{"compound": "thallous iodate", "space_group": "R3m, no. 160", "system": "neutral I vacancy, cell size N_atoms = 45", "method": "DFT-r2SCAN", "net spin moment of the cell [μB]": 1, "largest spin moment on one atom [μB]": 0.336}
{"compound": "Hf4ZrS8Te2", "system": "neutral S vacancy (site 2 of 4) in a sheet, 30-atom cell", "method": "DFT-r2SCAN", "ionization energy [eV]": 4.93}
{"compound": "Ti4NbC4", "space_group": "I4/m, no. 87", "method": "r2SCAN+D3(BJ)", "density of states within about 0.4 eV of the Fermi level [states/eV per atom]": 0.361}
{"compound": "TaNbW2", "space_group": "F-43m, no. 216", "system": "Pb-on-Nb substitution, substitution level 1/8", "method": "HISS", "remark": "doubtful", "density of states within about 0.4 eV of the Fermi level [states/eV per atom]": 0.562}
{"compound": "LaSc3O6", "space_group": "R3, no. 146", "method": "DFT-HSE06", "energy of mixing from La2O3 and Sc2O3 in the R-3c structure [meV/atom]": 4.461}
{"compound": "HfNiGa", "space_group": "P-62m", "method": "MS-B86bl", "remark": "doubtful: it includes the strain energy of another functional's geometry", "energy of formation [eV/atom]": -0.70}
{"compound": "HfSnSi2O8", "space_group": "Cmmm, no. 65", "system": "neutral Hf on the Sn site, cell size N_atoms = 48", "method": "DFT-HSE06", "calculated widest gap near the Fermi level [eV]": 4.322, "calculated gap between filled and empty levels [eV]": 4.322}
{"compound": "Ni8Si", "space_group": "I4/mmm, no. 139", "system": "neutral H interstitial, supercell of 27 atoms, under nickel-rich conditions", "method": "SevenNet-0 (machine-learned potential)", "defect formation energy [eV]": -0.24}
{"compound": "IrRhCo2", "space_group": "I-4m2, no. 119", "system": "(100) surface, d_slab = 5.4 Å", "method": "PBEsol+DMFT", "largest lasting moment of a d shell in the paramagnet [μB]": 1.351, "largest instantaneous moment of a d shell [μB]": 1.834, "mass enhancement of the quasiparticles": 2.633}
{"compound": "MgSb2F8", "system": "neutral Sb vacancy in a sheet, cell size N_atoms = 33", "method": "DFT-r2SCAN", "height between the outermost atoms [Å]": 3.518, "mean outward shift of the defect site's first shell of neighbours [Å]": 0.105, "largest shift of a host atom [Å]": 1.717}
{"compound": "InPS2Se2", "space_group": "C2, no. 5", "system": "(100) surface, d_slab = 8.8 Å", "method": "DFT-r2SCAN", "calculated smallest direct gap [eV]": 2.005}
{"compound": "Ca2RhZn3", "space_group": "P63/mmc", "method": "r2SCAN+SOC", "remark": "doubtful: it includes the strain energy of another functional's geometry", "energy of formation [eV/atom]": -0.44}
{"compound": "MgLa2Cu4Si3", "space_group": "P-4m2, no. 115", "system": "In-on-Mg substitution, substitution level 1/4", "method": "PET-OMat-S (machine-learned potential)", "substitution energy [eV]": -0.06}
{"compound": "BeZn4Te5", "space_group": "R3m, no. 160", "system": "Ga-on-Zn substitution (site 3 of 4), substitution level 1/16", "method": "DFT-HSE06", "calculated gap between filled and empty levels [eV]": 0.000}
{"compound": "La2Ni3PtSi4", "space_group": "P-4m2, no. 115", "method": "SevenNet-0 (machine-learned potential)", "volume [Å³/atom]": 16.8}
{"compound": "MgZr3Ir2NiAl2", "space_group": "Amm2, no. 38", "method": "DFT (LDA)", "density of states within about 0.4 eV of the Fermi level [states/eV per atom]": 0.637}